Simulation summary

According to DFT-PBEsol, the (110) face of MgNb2Ir3 (P4/mmm, no. 123) (d_slab = 8.3 Å) has an E_surf of 2.57 J/m2.

According to PET-OMat-S (machine-learned potential), the (001) face of PdAu6In2 (C2/m, no. 12) (d_slab = 8.0 Å) has an E_surf of 0.82 J/m2.

According to DFT-r2SCAN, the (100) face of In4GaAs5 (I-4, no. 82) (d_slab = 9.5 Å) has an E_surf of 0.87 J/m2.

According to r2SCAN+SOC, the (010) surface of SrAg2GaSn (Imm2) (4.5 Å film) has an E_surf of 0.79 J/m2.

According to BLYP, the (100) surface of KMnCl3 (P4/mbm) (10.3 Å film) (remark: not the ground state; doubtful: it includes the strain energy of another functional's geometry) has an E_surf of 0.10 J/m2.

At the DFT-r2SCAN level, the (111) surface of MoZn3 (Pm-3m) (4.4 Å film) shows an E_surf of 1.80 J/m2.

According to DFT-r2SCAN, the (010) surface of BaO6Cl2 (Fdd2) (6.7 Å film) has an E_surf of 0.23 J/m2.

At the DFT (LDA) level, the (101) face of Sc2BiO2 (I4/mmm, no. 139) (d_slab = 3.5 Å) (remark: doubtful: it includes the strain energy of another functional's geometry) shows an E_surf of 0.94 J/m2.